First-principles data

compound, symmetry, system, method, remark, result
"MFM capacitor at 0 V (ferroelectric: tetragonal P4mm PbTiO3 (001), both electrodes: Pd (001))", -, "16 cation planes thick, ending in TiO2 below and PbO above, fcc Pd strained to fit the film, abrupt single-domain model, polarized away from the top interface", TASK on r2SCAN+rVV10 geometries, "the same calculation in HSE06 missed its lab check; carriers spilled into the film in r2SCAN+rVV10, so barriers and fields reflect a pinned band edge, not the interface", electron barrier (interface that the polarization points away from) 1.68 eV; electron barrier (interface that the polarization points toward) 0.06 eV; hole barrier (interface that the polarization points away from) 0.77 eV; hole barrier (interface that the polarization points toward) 2.39 eV
"F-terminated Si(100)-(2×1), one F per dimer atom", -, "etch step (*Si)2SiF2 + F(g) → (*Si)SiF3 + *Si• (F• breaking the Si-Si back bond; once the site has reacted with 1 F2), 1.18 nm^2 surface supercell", HSE06-D3(BJ)//r2SCAN+rVV10 with a CCSD(T) cluster correction, not checked against measurements; its electronic state is in doubt, reaction energy (from the separated reactants to the product) -3.99 eV
monoclinic HfO2, P21/c, "Al on Hf's site next to N on O's site, charge -1, spin 1/2, on the O site with 3 Hf at a mean 2.08 Å, about C1 symmetry, nucleus: Hf with 6 O at 2.04 to 2.27 Å and 1 N at 2.20 Å, 2.2 Å from the atom with the most spin", DD-PBE0 on HSE06 geometries, this charge is never the stable one; the isotropic part lacks core polarization, isotropic ¹⁷⁷Hf hyperfine coupling a -23.6 MHz; axial ¹⁷⁷Hf hyperfine coupling b (A∥ = a + 2b) -0.72 MHz
"NH2/OH/NH-terminated amorphous Si2N2O (1.7, 3.4 and 3.4 groups/nm², respectively)", -, "reaction O-H* + SiHCl3 → O-SiHCl2* + HCl, lateral cell area 1.18 nm², under 10 Pa of gas", transition-state theory on optB88-vdW//r2SCAN+rVV10, r2SCAN+rVV10 missed its lab check on sticking probabilities; includes a surface proton's move; its edge-sharing tetrahedra may be unusually reactive; one patch of a glass that a learned potential made; the adsorbed by-product has given its proton to another atom; the slab has a lower form, "log10 of the net rate per site in s⁻¹, ignoring competing reactions (150 °C) 1.9; log10 of the net rate per site in s⁻¹, ignoring competing reactions (250 °C) 1.2; log10 of the net rate per site in s⁻¹, ignoring competing reactions (350 °C) 0.8; log10 of the net rate per site in s⁻¹, ignoring competing reactions (450 °C) 0.5"
α-cristobalite SiO2(101) terminated by 4.9 non-geminal single silanol groups per nm², -, "reaction O-SiPh(OMe)2* + H2O + H2O → O-SiPh(OH)(OMe)* + MeOH + H2O (co-reactant's ligand exchange; following O-H* + SiPh(OMe)3 → O-SiPh(OMe)2* + MeOH; the grafted Si is bonded to one O of the surface), periodic surface cell, 1.63 nm²", rev-vdW-DF2//r2SCAN+rVV10, not checked against measurements, "co-adsorption energy of both molecules before reaction (negative if bound) -1.26 eV; reaction energy (from the separated reactants to the separated products) 0.06 eV; reaction energy (from the separated reactants to the separated products, at the best site found) -0.03 eV; reaction energy (from the separated reactants to the adsorbed products, before desorption) -0.96 eV; desorption energy of both gaseous products 1.02 eV"
monolayer NbOI2 in the NbOI2-type structure, -, "with +2% biaxial strain applied, after relaxing an initially polar structure", DFT (PBEsol), not checked against measurements, lattice constant along the metal-oxygen chain axis 3.937 Å; lattice constant along the halogen-bridged axis 7.616 Å; thickness between its outer atomic planes 4.50 Å; metal dimerization (long minus short metal-metal distance across the halogen bridges) 1.264 Å; in-plane 2D polarization 146 pC/m; effective charge of a metal atom over its polar displacement 9.5 e
a-InGaZnO4 obtained at a quenching rate of 3 K ps⁻¹, -, "O atom (bonded to 2 In, 1 Ga and 1 Zn; to 1 In, 1 Ga and 1 Zn without the defect; 3.04 Å from the defect) at an O vacancy holding one H (charge -1; as H on metal; the missing O was bonded to 2 In and 1 Zn; nearest metals Zn at 1.4 Å, Ga at 1.5 Å, In at 2.4 Å, Zn at 2.9 Å and Zn at 3.5 Å)", r2SCAN meta-GGA, "such values missed their lab check; a learned potential made the glass; metals trap two of the electrons, and in HSE06 such forms are almost never as stable as charge +1; the sign means little, as η is near 1", quadrupole coupling C_Q of ¹⁷O -3.38 MHz; field-gradient asymmetry η 0.91
fcc Rh(111) / ~10 Å melt-quenched Ti3SiN4 / fcc Rh(111) junction, -, "selected as lowest-energy of 3 small samples, stacking from the bottom, close-packed rows parallel, aligned leads", LAK + Landauer transport, the same calculation in r2SCAN missed its lab check on sharp joins of pure metals; a learned potential made the glass, specific resistance 11.0 fΩ m²; mean electron reflection probability 96.1 %; Landauer conductance per area 0.08754 ×10¹⁵ S/m²
gaseous Ge(SiH3)3, -, name: tris(silyl)germanium, binary-encounter-Bethe (BEB) theory on Hartree-Fock orbitals with an ωB97M-V threshold, not checked against measurements, peak total electron-impact ionization cross section 17.1 Å²; electron energy at the peak of the ionization cross section 57 eV
hexagonal gallium(III) nitride, -, "interstitial tungsten atom, total magnetic moment 2 μB for q = +2 and 1 μB for q = +1, metastable configuration at q = +2", HISS, such values missed their lab check, "relaxation energy (charge +2, from the geometry of charge +1) 1.39 eV; Huang Rhys factor (charge +2, from the geometry of charge +1) 56; effective phonon energy (charge +2, along the +2/+1 configuration coordinate) 23 meV; relaxation energy (charge +1, from the geometry of charge +2) 0.84 eV; Huang Rhys factor (charge +1, from the geometry of charge +2) 36; effective phonon energy (charge +1, along the +2/+1 configuration coordinate) 20 meV"
"aluminum (110) surface, bare before adsorption, with 8.9 × 10¹⁴ Cl atoms/cm² adsorbed", -, "reaction HCl(g) → Cl(surface) + 1/2 H2(g), 0.90 nm^2 surface supercell", rev-vdW-DF2//r2SCAN+rVV10, "r2SCAN+rVV10 missed its lab check; a rebuilt layer, which a real surface needn't reach", mean reaction energy (from zero up to this coverage) -1.44 eV
"bond-breaking step NH3* → NH2* + H* on bromine-precovered molybdenum (110), 6.2 Br nm⁻²", -, cell cross-section 1.12 nm^2, harmonic transition-state theory on rev-vdW-DF2, this method missed its lab check on clean surfaces' barriers; any barrier to entering the layer is left out, "log10 of the reaction probability per collision from the gas (300 °C, if the layer doesn't block it) -1.6"
Ir/1H-WSe2 free-standing monolayer with a four-Se vacancy cluster made of two adjacent empty columns (one Ir atom), -, at its most stable site, r2SCAN+rVV10, -, distance from the sheet's mid-plane 0.57 Å; Bader charge of Ir -0.81 e; Hirshfeld moment of Ir 0.05 μB; net spin moment 1 μB; shortest Ir-W distance 2.34 Å; shortest Ir-Se distance 2.73 Å
elementary step CH2CHCHCH2O* + * → CH2CHCHCHO* + H* on Rh(111), -, -, optB88-vdW//rev-vdW-DF2, the same calculation in rev-vdW-DF2 missed its lab check, activation barrier from the adsorbed reactant 0.28 eV
h-boron nitride, No. 194, "interstitial silver atom, each chemical potential set to the energy per atom of the pure element", r2SCAN+rVV10 with HSE06 band edges, a lower state may be missing; not checked against measurements, formation energy with Fermi level in mid gap 3.85 eV; most stable charge with Fermi level in mid gap 1 e
CH2C(O)NC* + O* → CHC(O)NC* + OH* on Ru(10-15), -, -, harmonic transition-state theory on RPBE//rev-vdW-DF2, -, "log10 of the forward rate constant in s⁻¹ (200 °C, per site at unit coverages) -5.5; log10 of the forward rate constant in s⁻¹ (300 °C, per site at unit coverages) -2.3; log10 of the forward rate constant in s⁻¹ (400 °C, per site at unit coverages) 0.0; log10 of the backward rate constant in s⁻¹ (300 °C, per site at unit coverages) 4.3"